1. amorphous InGaZnO4, O atom (bonded to 3 In and 1 Ga; 3.98 Å from the defect) at interstitial H (charge -1; as H on metal; nearest metals Zn at 1.7 Å, In at 1.9 Å, Zn at 2.4 Å, In at 3.1 Å and Ga at 3.5 Å): r2SCAN (remark: not checked against measurements; a learned potential made the glass; usually not the lowest form at this charge; without the cell's charged background, about 0.2 eV higher per unit of positive charge; with the core hole its sign may differ) initial-state O 1s binding-energy shift (relative to its element's mean in the defect-free film) -0.32 eV, initial-state O 1s binding-energy shift (relative to the same atom without the defect) -0.15 eV
2. amorphous In-Ga-Zn oxide (In:Ga:Zn = 1:2:1), O atom (bonded to 2 In and 1 Ga; 3.81 Å from the defect) (the lower in shift of 2 such) at an O vacancy holding two H (charge 0; as two H on metals; the missing O was bonded to 3 In; nearest metals In at 2.1 Å, In at 2.1 Å, In at 2.1 Å, Ga at 3.2 Å and Zn at 3.7 Å): r2SCAN (remark: not checked against measurements; a learned potential made the glass; with the core hole its sign may differ) initial-state O 1s binding-energy shift (relative to its element's mean in the defect-free film) -0.39 eV, initial-state O 1s binding-energy shift (relative to the same atom without the defect) -0.11 eV